With r2SCAN+D3(BJ), we obtain for In3Ga5Se4S4 (P3m1) a lattice parameter a of 3.759 angstrom and a c of 32.38 angstrom.
Calculations on the (10-10) surface of Sn2GeSi (P-3m1) (11.0 Å film, hydrogen-capped) with r²SCAN yield a centre-to-centre vertical distance between the film's highest and lowest atoms other than hydrogen of 9.021 angstrom and a minimum pair distance r_min (H atoms omitted) of 2.415 angstrom.
Calculations on the neutral Vac_Rh defect in AgPd2RhMg4 (R-3m, rhombohedral) (32-atom cell, from the pure elements) with HSE (remark: doubtful: it includes the strain energy of another functional's geometry) yield an E_f of 1.30 eV.
Calculations on Ag2HgSiS4 (I-42m) with GGA-PBEsol yield a compression modulus of 68 GPa.
Calculations on the (100) surface of SrRh2Sn2 (I4/mmm) (4.4 Å film) with HISS (remark: doubtful: it includes the strain energy of another functional's geometry) yield a specific surface energy of 1.15 J m-2.
Calculations on a (010) slab of CdSr2Sb2 (Cmc2_1, orthorhombic) (8.8 Å film) with MS0 yield an ionization potential (IP) of 2.94 eV.
Calculations on Ca6S5 (C2/m, monoclinic) with GGA-PBEsol (remark: without LO-TO splitting) yield a top zone-centre optical mode of 264 cm⁻¹.
Calculations on a (010) slab of Rh5RuY6 (Cmmm, orthorhombic) (21.5 Å film) with r2SCAN+SOC (remark: doubtful: it includes the strain energy of another functional's geometry) yield a specific surface energy of 1.46 J m-2.
With PBEsol+DMFT, we obtain for CoMn2Ge (F-43m, cubic) a max. long-lived d moment (PM state) of 3.315 μ_B and a largest instantaneous d-electron local moment of 3.520 μ_B.
With r²SCAN, we obtain for a (001) slab of CuBaAs (P2_13, cubic) (9.9 Å film) a computed electronic band gap of 1.08 eV.
Calculations on a (110) slab of Al5CoRh4 (P4/mmm, tetragonal) (8.3 Å film) with r²SCAN yield an average nearest-neighbor distance ⟨d_NN⟩ of 2.506 angstrom, a separation of the film's two opposite outermost atomic planes of 6.406 angstrom and a smallest interatomic separation of 2.406 angstrom.
With GGA-PBEsol, we obtain for the Au_Pt defect in Ga2PdPtLa (Cmme, orthorhombic) (1 in 6) a substitutional energy of 0.75 eV.
With PET-OMAD-S (machine-learned potential), we obtain for Hf substituting for Ti in TiNb2 (I4/mmm) (1 in 9) a substitutional energy of 0.10 eV.
With rev-vdW-DF2, we obtain for a 2D form of Sc2S3 (P-3m1, trigonal) (2 layers) a cleavage energy E_cl of 0.27 J m-2.
With r²SCAN, we obtain for the neutral Vac_Cu defect (4-fold site) in Cu6Sr2As5 (I4/mmm, tetragonal) (26-atom cell) a mean radial displacement of the defect's first coordination shell (positive outward) of -0.051 angstrom and a maximum change in position of a host atom of 0.078 angstrom.
Calculations on a (110) slab of CoMoTiHf (F-43m, cubic) (4.4 Å film) with HSE yield a workfunction of 4.15 eV.